First-principles data

Formula, Space group, System, Functional, net magnetization [μB per atom]
Fe4TiHf, P-3m1, -, DFT-LDA, 0.89
Ni5PtFeMn, Amm2, +3% uniaxial deformation along [100], BLYP, 1.19
PbFe2Ba3O9, P-3m1, -, r²SCAN-L, 0.53
PtNi4, I4/m, +2.4% biaxial strain in the (001) plane, PBEsol+SOC, 0.55